Computed values

| Crystal | Symmetry | System | Theory | Transition level above valence band (0/-1) [eV] | Transition level below conduction band (0/-1) [eV] |
|---|---|---|---|---|---|
| LaZnPO | P4/nmm | Li_Zn defect | r²SCAN with HSE06 band edges | 0.02 | 1.42 |